First-principles data

perovskite BaTiO₃:(La,K) with 1 La and 1 K on the Ba sublattice, 8 formula units, lowest arrangement found, stress-free, space group Cm, pseudocubic axes a ≤ b ≤ c by LDA (remark: not checked against measurements) -> lattice parameter along the a axis 3.922 angstrom, b 3.922 angstrom, lattice parameter c 3.928 angstrom, cell volume divided by the number of formula units 60.43 Å^3, average bond angle at anions shared by neighboring octahedra 174.1 degrees, maximum deviation from 90° of the angles between lattice vectors 0.1 degrees
NaTaO₃ perovskite, (110) film at +2% biaxial strain, space group Pna21, pseudocubic axes a ≤ b by PBEsol (remark: not checked against measurements) -> lattice parameter along the a axis 3.904 angstrom, b 3.904 angstrom, lattice parameter c 3.968 angstrom, cell volume divided by the number of formula units 60.44 Å^3, average bond angle at anions shared by neighboring octahedra 160.6 degrees, maximum deviation from 90° of the angles between lattice vectors 1.9 degrees
sphalerite-structure Al₀.₆₇Sc₀.₃₃N:(Ca,Ti) with 2.08 at.% Ca and 2.08 at.% Ti relative to all cations, stress-free, one quasi-random Al30Sc16TiCaN48 cell by r²SCAN+rVV10 (remark: not checked against measurements) -> cell parameter a 4.553 angstrom
rocksalt-structured Zn₀.₆₇Mg₀.₃₃O with substitutional Zr (4.17% of cation sites) and charge-compensating cation vacancies (4.17% of cation sites), stress-free, one quasi-random Zn28Mg16Zr2O48 cell by r²SCAN+rVV10 (remark: not checked against measurements) -> cell parameter a 4.255 angstrom
(Sc, W) co-doped rutile TiO₂ with 2 Sc and 1 W on Ti sites in 16 formula units, lowest arrangement found, stress-free, space group Cm, the ideal rutile cell's axes a ≤ b by LDA (remark: not checked against measurements; the rutile cell can't hold a distortion that may lower it) -> lattice parameter along the a axis 4.583 angstrom, b 4.583 angstrom, lattice parameter c 2.951 angstrom, cell volume divided by the number of formula units 31.00 Å^3, maximum deviation from 90° of the angles between lattice vectors 0.3 degrees
polar orthorhombic (Pca21) HfO₂ with Al on 9.38% of the cation sites and V on 9.38% of the cation sites, stress-free, one quasi-random Hf26Al3V3O64 cell by PBEsol (remark: not checked against measurements) -> cell parameter a 5.251 angstrom, lattice parameter b 4.954 angstrom, lattice constant c 5.012 angstrom
polar o-phase ZrO₂ (Pca21, No. 29) with Se at an anion-site fraction of 3.12%, stress-free, Zr32O62Se2 cell by LDA (remark: not checked against measurements) -> cell parameter a 5.253 angstrom, lattice parameter b 5.060 angstrom, lattice constant c 5.049 angstrom
layered hexagonal (held flat) Al0.75Sc0.25N with Zn on 4.17% of the cation sites and Zr on 4.17% of the cation sites, stress-free, one quasi-random Al32Sc12Zr2Zn2N48 cell by LDA (remark: not checked against measurements) -> cell parameter a 3.399 angstrom, lattice constant c 4.250 angstrom
GaN in the NaCl (B1) structure containing 2.08% lithium and 4.17% titanium on the metal sites, stress-free, one quasi-random Ga45Ti2LiN48 cell by r2SCAN (remark: not checked against measurements) -> cell parameter a 4.222 angstrom
planar-constrained hexagonal h-AlN with 8.33% of the cations replaced by Mg and 8.33% by Zr, clamped to the wurtzite phase's (0001) plane at -1% biaxial strain, one quasi-random Al40Mg4Zr4N48 cell by r²SCAN+rVV10 (remark: not checked against measurements) -> cell parameter a 3.142 angstrom, lattice constant c 4.552 angstrom
ZnO in the flat-layer P6_3/mmc-type hexagonal structure (planarity imposed), 16.7% of cation sites occupied by Mn, stress-free, one quasi-random Zn40Mn8O48 cell by LDA (remark: not checked against measurements) -> cell parameter a 3.400 angstrom, lattice constant c 4.408 angstrom
planar-constrained hexagonal h-AlN with 4.17% of the cations replaced by Sr and 4.17% by Hf, stress-free, one quasi-random Al44Sr2Hf2N48 cell by r2SCAN (remark: not checked against measurements) -> cell parameter a 3.349 angstrom, lattice constant c 4.248 angstrom
layered hexagonal (held flat) GaN with Zn on 16.7% of the cation sites and Ti on 16.7% of the cation sites, clamped to the wurtzite phase's (0001) plane at 0% biaxial strain, one quasi-random Ga32Zn8Ti8N48 cell by LDA (remark: not checked against measurements) -> cell parameter a 3.181 angstrom, lattice constant c 4.868 angstrom
ZnO in the flat-layer P6_3/mmc-type hexagonal structure (planarity imposed), 16.7% of cation sites occupied by Ca, stress-free, one quasi-random Zn40Ca8O48 cell by r2SCAN (remark: not checked against measurements) -> cell parameter a 3.498 angstrom, lattice constant c 4.549 angstrom
zinc blende Zn0.67Mg0.33O with S on 2.08% of the anion sites, stress-free, one quasi-random Zn32Mg16O47S cell by r2SCAN (remark: not checked against measurements) -> cell parameter a 4.570 angstrom
rock salt GaN with P on 4.17% of the anion sites, stress-free, Ga48P2N46 cell by r²SCAN+rVV10 (remark: not checked against measurements) -> cell parameter a 4.368 angstrom